Task: estimate the vdW-DF-cx result for PdGeS4 [P2/m].
Answer: lowest optical phonon at the zone centre (negative if imaginary) 118.6 cm⁻¹

Q: What does r²SCAN give for Pt₄RuTa [F4̄3m]?
A: The lowest optical phonon at the zone centre (negative if imaginary) is -64.53 cm⁻¹.

Q: What does SevenNet-l3i5 (machine-learned potential) give for Co₂Cr [P6₃/mmc]?
A: The lowest optical phonon at the zone centre (negative if imaginary) is 54.94 cm⁻¹.

Q: What does PET-OMat-S (machine-learned potential) give for Sn4SSeTe2 [R3m] (+2.4% biaxial strain in the (11-20) plane) (remark: doubtful: the cells may differ in a second way, such as a distortion that only some of them made, so their differences needn't come from the stated change)?
A: The lowest optical phonon at the zone centre (negative if imaginary) is 30.49 cm⁻¹.

Task: estimate the PBEsol result for AlBN2 [P-4m2] (+1.5% biaxial strain in the (110) plane, other dimensions held).
Answer: lowest optical phonon at the zone centre (negative if imaginary) 416.1 cm⁻¹

Task: estimate the PBEsol result for GaZnAu [P6̄2m].
Answer: lowest optical phonon at the zone centre (negative if imaginary) 28.17 cm⁻¹

Q: What does PBEsol give for Ru₂ZrHfSb₂ [P4̄m2]?
A: The lowest optical phonon at the zone centre (negative if imaginary) is 92.25 cm⁻¹.

Q: What does PBEsol give for GaAlPSb [Pmm2]?
A: The lowest optical phonon at the zone centre (negative if imaginary) is 72.25 cm⁻¹, the mean lattice thermal conductivity at 300 K is 24.37 W/(m K) and the mean lattice thermal conductivity at 300 K with a single isotope of each element is 24.98 W/(m K).

Task: estimate the r²SCAN result for AlNiRuNb [I4̄m2] (P = 6 GPa).
Answer: lowest optical phonon at the zone centre (negative if imaginary) 159.3 cm⁻¹

Task: estimate the PET-OMat-S (machine-learned potential) result for NiTiZr₂ [P4/mmm].
Answer: lowest optical phonon at the zone centre (negative if imaginary) 113.9 cm⁻¹

Task: estimate the PBEsol result for MnP-type NiSi [Pnma] (ε_[100] = +2%, uniaxial).
Answer: lowest optical phonon at the zone centre (negative if imaginary) 161.0 cm⁻¹

Q: What does PBEsol give for Cu₂Ni₃Co [P3m1]?
A: The lowest optical phonon at the zone centre (negative if imaginary) is 71.29 cm⁻¹.

Q: What does PET-OMat-S (machine-learned potential) give for Ni₃CoLu₂ [R3̄m]?
A: The lowest optical phonon at the zone centre (negative if imaginary) is 110.8 cm⁻¹.

Q: What does PBEsol give for InAl3Ga3P4Sb3 [Cm] (-1.5% biaxial strain in the (001) plane)?
A: The lowest optical phonon at the zone centre (negative if imaginary) is 21.90 cm⁻¹.

Task: estimate the PBEsol result for BeZn3SeTe3 [R3m].
Answer: lowest optical phonon at the zone centre (negative if imaginary) 36.08 cm⁻¹

Task: estimate the PBEsol result for MnP-type PdSi (ε_[001] = -3.6%, uniaxial).
Answer: lowest optical phonon at the zone centre (negative if imaginary) 90.38 cm⁻¹